We ran r2SCAN on self-trapped holes (a peroxide at charge +2) in amorphous InGaZnO4 (Fermi level at the conduction band minimum, against the perfect film) (remark: a learned potential made the glass; not checked against measurements, and a related check on crystals missed) and found that its standard deviation over sites at the top of the valence band of the formation energy (charge +2) is 0.35 eV.

When a Sn–vacancy defect pair (Sn_Hf–V_O) in monoclinic hafnium(IV) oxide (space group P21/c) (lowest-energy configuration for each charge state) is calculated with DD-r2SCAN (remark: not checked against measurements), the Ω_rel for q = -1 with EF at the valence-band maximum is 6.1 Å^3 and the trace of the relaxation volume tensor for q = -1, EF at the CBM is 4.9 Å^3.

When CH3CH2CH3_ad → CH3CHCH3_ad + H_ad on TiSi2(021) (C49 phase, Si termination, axes b > c > a) is calculated with r2SCAN+rVV10//rev-vdW-DF2 (remark: not checked against measurements), the energy change of the surface reaction, each species adsorbed on its own is -0.53 eV.

When a single cobalt adatom on a bare AlN(10-10) surface is calculated with transition-state theory on r2SCAN+rVV10 (remark: this method missed its lab check on barriers; functionals disagree on its spin), the single-path hopping rate in the most favorable direction at 25 °C is 4.4e+06 s⁻¹, the single-path hopping rate in the most favorable direction at 100 °C is 6.3e+07 s⁻¹, the single-path hopping rate in the most favorable direction at 250 °C is 1.3e+09 s⁻¹ and the single-path hopping rate in the most favorable direction at 400 °C is 7.1e+09 s⁻¹.

We ran B2GP-PLYP-D3(BJ)//ωB97X-D3(BJ) on Cl atom loss from gaseous MgCl(SH) to form Mg(SH) (remark: not checked against measurements) and found that its energy required to break the bond at T = 0 K is 4.69 eV.

When Gd in place of Hf at the 180° domain wall on (100) in polar orthorhombic (Pca21) HfO2 (with the tetragonal pattern kept and the polar layers in register, charge -1, defect at (0, 0, 0) of the non-polar parent's cell, one defect per 51 Å² of wall) is calculated with r2SCAN on r2SCAN+rVV10 geometries (remark: not checked against measurements; the fixed cell favours places midway through a step; uncorrected for its images' field, which can attract the wall), the binding energy of the defect to the domain wall, positive for attraction is 0.102 eV.

We ran PBE0-D3(BJ)//ωB97X-D3(BJ) on the gas-phase dissociative electron attachment e⁻ + LaMeCl2 → LaMeCl⁻ + Cl (remark: not checked against measurements) and found that its reaction threshold energy from thermochemistry at 0 K is 4.32 eV.

We ran one-shot HSE06 on r2SCAN+rVV10 orbitals and geometries on a free-standing ZrO2 slab (parent phase: polar orthorhombic Pca21, orientation: (101), cation layers: 8) (slab at -3% equibiaxial strain, polar axis along [001], coverage of 1 OH⁻ (positive face) and 1 H⁺ (negative face) per 35 Å²) (remark: this method missed its lab check; sensitive to the arrangement of H; the k-mesh can miss a band edge) and found that its bulk-referenced ionization potential of the positively polarized surface is 7.08 eV and its IP (bulk VBM, P⁻ surface) is 7.15 eV.